Computed values

α-RbAlF4 (space group P4/mbm), (100) surface, 10.4 Å film by hybrid DFT (HSE06) => conduction band minimum below the vacuum level 1.1 eV
Sc2YN3(001) surface (space group #63), 7.0 Å film by B3LYP => conduction band minimum below the vacuum level 2.1 eV
BiSbSeTe2 (space group #160), two-dimensional (2D) nanosheet, 2 layers by DFT (LDA) (remark: doubtful) => conduction band minimum below the vacuum level 4.8 eV
CdMgTe2 (space group P3m1), (11-20) surface, 11.4 Å film by DFT (PBEsol) => conduction band minimum below the vacuum level 3.7 eV
wolframite-type ScTaO4 (space group P2/c), (001) surface, 10.3 Å film by DFT (PBEsol) => conduction band minimum below the vacuum level 3.5 eV
ScLiTe2(11-20) surface (space group #160), 9.2 Å film by hybrid DFT (HSE06) => conduction band minimum below the vacuum level 3.6 eV
2H-tin disulfide (space group #164), two-dimensional (2D) nanosheet, 2 layers by vdW-DF-cx => conduction band minimum below the vacuum level 5.3 eV [measured: SnS2 (P-3m1): electron affinity = 4.16 eV (single crystal, 300 K, slight surface contamination, possible band bending, XPS and IPES)]
Al2GaSrAs(11-20) surface (space group #156), 4.2 Å film by DFT (LDA) => conduction band minimum below the vacuum level 3.4 eV
ZnHg2S2Se(11-20) surface (space group #156), 6.2 Å film by hybrid DFT (HSE06) => conduction band minimum below the vacuum level 4.3 eV
scheelite-type lutetium orthovanadate(001) surface, 11.0 Å film by DFT (r2SCAN) => conduction band minimum below the vacuum level 4.8 eV
rutile (titanium dioxide), (100) surface, 9.2 Å film by DFT (r2SCAN) => conduction band minimum below the vacuum level 5.2 eV [measured: TiO2 (rutile, P42/mnm): electron affinity = 4 eV (single crystal, vacuum-reduced n-type, derived using Au work function 4.9 eV, Au Schottky barrier height)]
ordered Hf0.5Ti0.5O2(100) surface (space group #119), 5.9 Å film by HSE03 => conduction band minimum below the vacuum level 3.8 eV
AgGaNBr (space group R3m), (11-20) surface, 10.0 Å film by r2SCAN+D3(BJ)-ATM+SOC => conduction band minimum below the vacuum level 5.5 eV
CuPt-ordered GaAs0.5Sb0.5(11-20) surface (space group #160), 4.2 Å film by DFT (PBE) => conduction band minimum below the vacuum level 3.8 eV
α-Ga2O3 (space group R-3c), (0001) surface, 4.5 Å film by PBE0@PBE => conduction band minimum below the vacuum level 3.2 eV [measured: Ga2O3 (β): electron affinity = 4 eV (bulk)]
ordered AlP0.5Sb0.5(11-20) surface (space group #160), 8.2 Å film by rSCAN => conduction band minimum below the vacuum level 4.3 eV
magnesium metasilicate (MgSiO3) (space group #12), (100) surface, 15.5 Å film by WC => conduction band minimum below the vacuum level 3.4 eV
GaBP2 (space group R3m), (11-20) surface, 7.0 Å film by DFT (LDA) => conduction band minimum below the vacuum level 4.9 eV
boron nitride (BN) (space group #216), (110) surface, 7.6 Å film by PBE0@PBE => conduction band minimum below the vacuum level 3.2 eV [measured: BN (cubic, F-43m): electron affinity = -0.3 eV]
FeScCl6 (space group #146), two-dimensional (2D) nanosheet, 2 layers by rev-vdW-DF2 => conduction band minimum below the vacuum level 6.9 eV
platinum disulfide (PtS2) (space group #164), two-dimensional (2D) nanosheet, 2 layers by DFT (LDA) => conduction band minimum below the vacuum level 4.7 eV
As2SSe2 (space group #8), two-dimensional (2D) nanosheet, 1 layer by r2SCAN+D3(BJ) (remark: doubtful) => conduction band minimum below the vacuum level 4.2 eV
GaAlS3 (space group C2/m), (001) surface, 20.6 Å film by DFT (PBEsol) => conduction band minimum below the vacuum level 5.2 eV
Ag2CO3 (space group P21/m), (001) surface, 15.0 Å film by DFT (r2SCAN) => conduction band minimum below the vacuum level 5.3 eV